[transition-state theory on r2SCAN+rVV10 (no better than guessing on published processes)] bare W(110) versus amorphous Si3N4 with 4.3 NH2 and 4.3 NH per nm², initial uptake of methoxo(methyl)bis(methylcyclopentadienyl)hafnium after the inhibitor acetylacetone (enol) (100 Pa; a full layer wherever it stays), precursor at 10 Pa (remark: this method missed its lab check on sticking probabilities; first steps on ideal surfaces, not a film's selectivity; one patch of a glass that a learned potential made; the slab has a lower form; this approach missed its lab check on selectivity; uptake on W(110) may be too high): log10(R_W(110)/R_Si3N4) for uptake at 150 °C = -9.3, log10(R_W(110)/R_Si3N4) for uptake at 250 °C = -7.4, log10(R_W(110)/R_Si3N4) for uptake at 350 °C = -6.1